First-principles data

When a surface Ni atom (bonded to 5 Si, and to Ta of the adsorbate; 0.2 Å below the adsorbate-free surface's top heavy atom) beside reacted TaCl5 (split into Cl3Ta (on Ni and Si) and 2 × Cl (on Si)) on bare (010) surface of NiSi (space group Pnma, b < a and b < c) (coverage 0.89 × 10¹⁴ cm⁻²) is calculated with r²SCAN ΔSCF on r²SCAN+rVV10 geometries (remark: its lab check passed, but had no case like this; the thin slab distorts; the surface is metastable, as it has a lower form; its calibration, in a metal, may not carry over; other products may be lower), the Ni 2p3/2 core-level binding energy relative to E<sub>F</sub> (calibrated against one experimental peak) is 853.61 eV.